Computed values

Task: estimate the HSE06 hybrid DFT result for Nb on Hf's site next to Zr on Hf's site in monoclinic HfO2 (P21/c) (charge 0, spin 1/2, about C1 symmetry, nucleus: Nb with 7 O at 2.00 to 2.26 Å, part of the defect and with the most spin) (remark: transition-metal guests' couplings missed their lab check; much of the isotropic part may be the PAW potential's error; the PAW potential put a test molecule's isotropic part far off; the orbital term is left out, and may be large).
Answer: ⁹³Nb principal hyperfine coupling constant of smallest magnitude -34.0 MHz, principal component of A(⁹³Nb) with the second-largest absolute value -304 MHz, largest-magnitude ⁹³Nb A-tensor eigenvalue -412 MHz and core-polarization contribution to the ⁹³Nb isotropic hyperfine coupling constant -49.7 MHz

Task: estimate the r²SCAN ΔSCF on r²SCAN+rVV10 geometries result for a Cl atom (bonded to W, and to Co of the surface) of intact adsorbed WCl5 on bare Co(0001) slab (θ = 1.19 nm⁻²) (remark: its lab check passed, but had no case like this).
Answer: Cl 2p3/2 binding energy (referenced to the Fermi level, calibrated to one measured line) 198.77 eV

Task: estimate the DFT (PBEsol) result for the band of the antisymmetric C-H stretch of CH3 bonded to N (mixed with the symmetric C-H stretch of CH3 bonded to N; the 3rd highest in wavenumber of 3 such; one mode per cell) at the reacting site after the step Hf(NMe2)4 → Hf(NMe2)3* + NMe2* on bare GaN(10-10) surface (1.0 nm² surface cell) (remark: the product may have lower forms).
Answer: average interatomic distance in the bonds that stretch 1.114 Å

Q: What does DFT (PBEsol) give for the band of the bend of OH bonded to two Al (mixed with the symmetric Mo-O stretch of O bonded to two Al and Mo; the 3rd highest in wavenumber of 3 such; 2 modes per cell) at the reacting site after the step O-H* + (O)2MoF4* → (O)3MoF3* + HF (earlier: MoF6 binds at O-H and loses F as HF, then the grafted group loses F as HF to another O-H) on surface-hydroxylated α-Al2O3(0001) with bridge-bonded OH at an areal density of 15.3 nm⁻² (1.4 nm² surface cell) (remark: not checked against measurements; the product may have lower forms)?
A: The infrared band strength per cell for out-of-plane polarisation is 72 km/mol.

Task: estimate the PBEsol on HSE06 geometries result for a nearest-neighbor C_Si–C_Si pair in 4H-silicon carbide (4H polytype, charge +1, spin 1/2, on the quasi-cubic site of Si and the quasi-cubic site of Si, about C1 symmetry, nucleus: Si with 4 C at 1.87 to 1.90 Å, 1.9 Å from the atom with the most spin) (remark: the isotropic part lacks core polarization).
Answer: A_iso(²⁹Si) 25.3 MHz and anisotropic HF interaction constant b for ²⁹Si (defined by A∥ = a + 2b) 0.42 MHz

Task: estimate the binary-encounter-Bethe (BEB) theory on G0W0 levels//ωB97X-D3(BJ) result for gaseous TiBr3 (name: titanium tribromide) (remark: not checked against measurements).
Answer: σ_max (total electron-impact ionization) 16.1 Å² and electron energy E_max at peak ionization cross section 63 eV

Q: What does r²SCAN with semicore states give for a Ga atom (bonded to 4 O at 1.82 to 1.89 Å) in amorphous In-Ga-O with In:Ga = 2:1 (quenched sample no. 7, free of defects) (remark: such values missed their lab check; a learned potential made the glass)?
A: The C_Q (e²qQ/h) of ⁷¹Ga is 15.5 MHz.

Task: estimate the DFT (PBEsol) result for Sb diffusion in fcc Ir (bulk) (remark: the same calculation in r2SCAN missed its lab check).
Answer: E_m(Sb_Ir–V_Ir) 2.83 eV

Q: What does a mean-field microkinetic model on r²SCAN+rVV10//rev-vdW-DF2 (worse than guessing on published processes) give for thermal ALD of Ni on Ni(111) from NiCl2, then AlH3(N(CH3)3) (doses: 10 Pa for 2 s then 100 Pa for 10 s, with 5 s purges) (remark: this model missed its lab check; growth may be false or begin too cold, as the functionals may put it too far downhill; some by-products' volatility is assumed; no growth of Ni, with solid C favoured; the co-reactant alone keeps depositing its own metal; a gap in growth may be false, as a full layer can jam in the model)?
A: The net growth per cycle of nickel at a deposition temperature of 200 °C is 0.00 atoms/nm².

Q: What does RPBE//r²SCAN+rVV10 give for the reaction 1/2 N2(g) → N(surface) on CoSi2(111) with an Si-Co-Si surface trilayer, originally bare, with an adsorbed N density of 3.6 atoms nm⁻² (1.10 nm² supercell) (remark: not checked against measurements; a rebuilt layer, which a real surface needn't reach; this coverage is unstable against its neighbours, or a lower structure was missed)?
A: The coverage-averaged reaction energy, 0 → this coverage is 0.15 eV and the ΔE_r averaged over the coverage interval starting at 0.9 nm⁻² and ending at this coverage is 0.07 eV.

Q: What does PBE0-D3(BJ)/SMD//B3LYP-D4 give for the oxidation of the Si–Si bond in the silicon cluster model SiH(OH)2-SiH3 by ClO⁻ in aqueous solution (explicit solvation by 3 further H2O, 1 mol/L etchant, a pathway other than the lowest identified, oxidation proceeding in one step) (remark: this method missed its lab check; rough, as a constrained structure stands in for a saddle; only the oxidant's O transfer was searched, and its Cl transfer may be much faster)?
A: The activation free energy at 25 °C (largest rise from the reactants or any earlier minimum) is 41.8 kJ/mol.

Q: What does r²SCAN+rVV10 on rescaled rev-vdW-DF2 geometries give for interstitial S in the subsurface of Si/Ti-terminated TiSi(210) (axes b < c < a, 1.0 S atoms/nm², most stable site up to 2.15 Å deep) (remark: the same calculation in rev-vdW-DF2 missed its lab check on pure metals; metastable, as a structure with a displaced host atom lies over 1 eV lower)?
A: The S absorption energy relative to H2S(g) − H2(g) (negative if exothermic) is 1.93 eV and the E − E(S on surface) is 3.96 eV.

Task: estimate the r2SCAN meta-GGA result for a Ga atom (bonded to 4 O; 2.88 Å from the defect) at an O vacancy with one H 2.5 Å away (charge -1; as H on metal; the missing O was bonded to 2 In, 1 Ga and 1 Zn; the metals nearest to the vacant site are In at 1.8 Å, In at 1.9 Å, Ga at 2.3 Å, Zn at 2.5 Å and Zn at 3.7 Å) in amorphous In-Ga-Zn oxide (In:Ga:Zn = 1:3:2) (remark: not checked against measurements; a learned potential made the glass; metals trap two of the electrons, and in HSE06 such forms are almost never as stable as charge +1; without the cell's charged background, about 0.2 eV higher per unit of positive charge; with the core hole its sign may differ).
Answer: ΔE_B(Ga 1s, initial state) with respect to the pristine-film Ga average 0.01 eV and ΔE_B(Ga 1s, initial state) with respect to the same site in the defect-free cell 0.09 eV

Q: What does r2SCAN meta-GGA give for the 14 non-hydroxyl O atoms (those within 4 Å of the defect) at interstitial H (charge -1; as a hydroxyl; nearest metals Ga at 2.5 Å, Ga at 2.5 Å, Ga at 2.7 Å, Ga at 2.9 Å and Ga at 3.1 Å) in amorphous Ga2O3 (remark: not checked against measurements; a learned potential made the glass; metals trap two of the electrons; without the cell's charged background, about 0.2 eV higher per unit of positive charge)?
A: The average initial-state O 1s core-level binding energy shift relative to the same atoms in the defect-free structure is 0.04 eV.

Task: estimate the HSE06 ΔSCF on r²SCAN geometries result for a nearest-neighbor Mo_W–H_i pair in 2H-tungsten disulfide (P6_3/mmc) (2H polytype, at the measured lattice, charge -1, atom: S with 1 H at 1.45 Å, 2 W at 2.42 to 2.43 Å and 1 Mo at 2.73 Å, 1.4 Å from the defect) (remark: such values missed their lab check, which had only other elements).
Answer: S 2p core-level shift relative to the perfect crystal -0.15 eV

Q: What does r²SCAN with HSE06 band edges give for Ce_Hf in zircon-type hafnium silicate (under the most favourable growth conditions for the dopant, Δμ_Ce = -8.97 eV and Δμ_Hf = -9.45 eV relative to the elemental phases) (remark: not checked against measurements)?
A: The E_f(q = 0, E_F = E_VBM) is 0.70 eV, the E_f(q = -1, E_F = E_VBM) is 4.80 eV, the E_f(q = -2, E_F = E_VBM) is 12.59 eV and the formation energy with the Fermi level at midgap is 0.70 eV.

Q: What does r²SCAN+rVV10 on rescaled PBEsol geometries give for an open step edge running parallel to [11-2] on N-terminated (111) terraces of cubic TiN (titanium nitride) (Fm-3m) (unreconstructed single-layer step, from vicinal (7 11 9) with terrace width 13.4 Å, most stable edge termination in PBEsol at midpoint chemical potentials, its lowest-coordinated atom being 3-fold coordinated N, deficient by 1 N per period relative to the bulk and terraces) (remark: this method missed its lab check; a single point with large forces left, so relaxing it would change the energy; the unreconstructed terrace may be unstable against steps)?
A: The step formation energy per period at chemical potentials midway between the elemental limits is -1298 meV, the step formation energy β per unit length (chemical potentials halfway between the elemental limits) is -250.3 meV/Å, the titanium-rich step-edge formation energy per repeat (μ_Ti at its pure-element value) is -3344 meV and the nitrogen-rich step-edge formation energy per repeat (μ_N at its pure-element value) is 747 meV.

Task: estimate the r²SCAN ΔSCF on r²SCAN+rVV10 geometries result for a Cl atom (bonded to Mo) of intact adsorbed MoOCl4 on clean C54-TiSi2(001) (θ = 0.64 nm⁻²) (remark: not checked against measurements; the thin slab distorts; the surface is metastable, as it has a lower form; partly dissociated, with a bond stretched by over 18%; at best metastable, as a reacted form is lower).
Answer: Cl 2p3/2 BE shift, initial-state part (adsorbate-free surface WF added, reference: Cl bonded to Mo in gas-phase MoOCl4) -3.28 eV

Q: What does HSE06 hybrid DFT give for a nearest-neighbor Au_Si–Fe_i pair in Si (silicon) (charge 0, spin 3/2, about Cs symmetry, nucleus: Fe with 9 Si at 2.40 to 2.91 Å and 1 Au at 2.56 Å, part of the defect and with the most spin) (remark: transition-metal guests' couplings missed their lab check; the orbital term is left out, and may be large)?
A: The A_iso(⁵⁷Fe) is -8.61 MHz and the anisotropic ⁵⁷Fe hyperfine coupling constant b (A∥ = a + 2b) is 2.78 MHz.

Task: estimate the r²SCAN+rVV10 on rescaled rev-vdW-DF2 geometries result for S in place of one Sc atom in the top plane of the Sc-terminated ScSi(010) surface (axes c < a < b, S relaxes off the site) (remark: the same calculation in rev-vdW-DF2 missed its lab check on pure metals; metastable, as the impurity lies over 1 eV lower away from the site).
Answer: E_f(S_Sc) referenced to H2S(g) − H2(g) and solid Sc 1.22 eV and solute segregation energy (zero at the corresponding site 4.8 Å deep, negative where this site is more stable) -1.24 eV

Task: estimate the r2SCAN meta-GGA result for W (Pm-3n) (A15 structure, in shear on (001) along [110], other stresses relaxed).
Answer: strain normal to the shear plane at 1.4% shear strain 0.0 %, strain normal to the shear plane at 3.5% shear strain 0.0 %, strain normal to the shear plane at 7% shear strain 0.1 %, strain normal to the shear plane at 10.5% shear strain 0.2 %, strain normal to the shear plane at 14% shear strain 0.4 % and strain normal to the shear plane at 17.5% shear strain 0.6 %

Task: estimate the r²SCAN+rVV10 result for a shorted capacitor of wurtzite AlN (0001) between Ti-ended TiN(111) electrodes (8 cation planes thick, rock-salt TiN strained to fit the film, abrupt single-domain model, with 1/3 N removed for each outermost cation at its top interface, at the top electrode) (remark: this method missed its lab check; sensitive to spin; includes any change in the interface's bonding).
Answer: ΔΦ_B for electrons (P away from electrode − P toward electrode) -0.70 eV and effective screening length λ_eff -0.022 Å

Task: estimate the DD-PBE0 on HSE06 geometries result for Sc_C in cubic C (carbon) (Fd-3m) (charge 0, spin 1/2, about Cs symmetry, nucleus: C with 4 C at 1.49 to 1.58 Å and 1 Sc at 2.45 Å, 1.49 Å from the atom with the most spin, mean of 4 alike).
Answer: ¹³C Fermi contact term a -11.6 MHz, dipolar ¹³C hyperfine coupling constant T (A∥ = a_iso + 2T) 1.42 MHz and net unpaired spin inside the atomic Voronoi polyhedron 0.003 electrons

Q: What does r2SCAN meta-GGA give for O on As's site next to a vacancy of As in zinc-blende GaAs (F-43m) (net spin 1 μB at charge +1 and 0 μB at charge 0, in a metastable form at charge +1) (remark: one charge is never the lowest (negative U); one vibration describes it poorly; from an extrapolated curve; such values missed their lab check)?
A: The Huang–Rhys factor for lattice relaxation after the charge-state change 0 → +1, evaluated in charge state +1 is 39.

Task: estimate the HSE06 hybrid DFT result for Co_Zr in HfZrO4 (HZO) (P-1) (ordered phase of the alloy) (remark: less sure for a partly filled d or f shell; a charge may not be stable; the host's gap may be too narrow; this method missed its lab check).
Answer: (+/0) CTL above the VBM 0.71 eV, (+/0) CTL below the CBM 4.74 eV, (0/-) CTL above the VBM 0.72 eV and (0/-) CTL below the CBM 4.73 eV

Task: estimate the harmonic transition-state theory on rev-vdW-DF2 result for the reaction TiBr4* + H* → TiBr3* + HBr* on Al-terminated γ-TiAl(110) precovered with 8.8 H per nm² (supercell area of 1.37 nm²) (remark: this method missed its lab check on clean surfaces' barriers; the layer rearranges into a higher form than its reference, and a lower one may exist; the path's real top is probably higher; only an estimate, as no saddle converged; may be too fast, as any rise to the separated fragments isn't counted).
Answer: base-10 logarithm of the per-site forward rate constant in s⁻¹ at 200 °C and unit coverages -13.1, base-10 logarithm of the per-site forward rate constant in s⁻¹ at 300 °C and unit coverages -8.4 and base-10 logarithm of the per-site forward rate constant in s⁻¹ at 400 °C and unit coverages -5.0

Task: estimate the RPBE//rev-vdW-DF2 result for H2O2(ad) → 2 OH(ad) on Mo(110) (N(CH3)2 precoverage: 4.5 nm⁻²) (supercell area of 1.12 nm²) (remark: not checked against measurements).
Answer: energy of reaction with all species adsorbed separately -4.44 eV

Q: What does r2SCAN meta-GGA give for an O atom (bonded to 3 In and 1 Zn; 3.96 Å from the defect) at interstitial H (charge +1; as a hydroxyl; nearest metals Ga at 2.3 Å, Zn at 2.5 Å, Ga at 2.7 Å, In at 2.7 Å and Ga at 3.0 Å) in In-Ga-Zn oxide (amorphous, 3:2:1 metal atomic ratio) (remark: such values missed their lab check; a learned potential made the glass)?
A: The oxygen-17 quadrupolar coupling C_Q is -2.40 MHz and the EFG asymmetry parameter η is 0.85.

Q: What does LC-ωPBE-D3(BJ)/SMD//B3LYP-D4 with no outer waters and a literature proton hydration energy give for aqueous dissociation ([Sc(HSO4)(H2O)6]^2+ = [Sc(SO4)(H2O)5]^+ + H2O + H^+) (ligand, in any protonation state: sulfate) (remark: the same calculation in ωB97M-V/SMD missed its lab check; the method's mean absolute error on like measurements is 4.1 log units)?
A: The acid ionization constant (pK_a) at 25 °C is -9.2.

Task: estimate the DD-r²SCAN result for Y on Al's site next to a vacancy of N in wurtzite AlN (P63mc) (in its lowest form at each charge) (remark: not checked against measurements).
Answer: (+/0) CTL above the VBM 4.25 eV, pressure dependence of the (+1/0) level above E_V, d(E_T − E_V)/dP 4 meV/GPa and d[E_C − ε(+1/0)]/dP 40 meV/GPa

Q: What does optB86b-vdW give for the SnS2 monolayer supported on a polar α-In2Se3-like In2Te3 monolayer (2×2 overlayer on a (√3×√3)R30° polar substrate strained to fit, tetrahedral side up, substrate P↑ (toward SnS2)) (remark: not checked against measurements; rough, as the gap is nearly or fully closed)?
A: The E_v vs. top-surface vacuum level is -5.394 eV and the conduction band minimum relative to the top vacuum level is -5.469 eV.

Task: estimate the r2SCAN meta-GGA result for an O atom (bonded to 4 In; 2.85 Å from the defect) at an O vacancy (charge 0; the missing O was bonded to 4 In; nearest metals In at 1.5 Å, In at 2.2 Å, In at 2.2 Å, In at 2.5 Å and In at 3.7 Å) in amorphous In-Ga-O with In:Ga = 3:1 (remark: not checked against measurements; a learned potential made the glass; with the core hole its sign may differ).
Answer: ΔE_B(O 1s, initial state) with respect to the pristine-film O average 0.59 eV and ΔE_B(O 1s, initial state) with respect to the same site in the defect-free cell 0.30 eV